crystal & space group & method & result \\
\hline
tetragonal Ca$_{5}$Ag$_{2}$Cd & I4/mcm & r2SCAN & first-neighbor distance r(Ag–Ag) 2.85 angstrom; shortest Ca–Ag bond length 3.19 angstrom; shortest Ca–Cd bond length 3.41 angstrom \\
monoclinic Y$_{4}$GePSe$_{2}$ & P2/m & r2SCAN & shortest Y–P bond length 2.82 angstrom; shortest Y–Ge bond length 2.83 angstrom; shortest Y–Se bond length 2.96 angstrom \\